Calculations on MnLiS2 in R-3m, rhombohedral (under biaxial strain of -2.25% in the (10-10) plane) with WC (remark: not the ground state) yield a net magnetic moment of 0.99 μB/atom.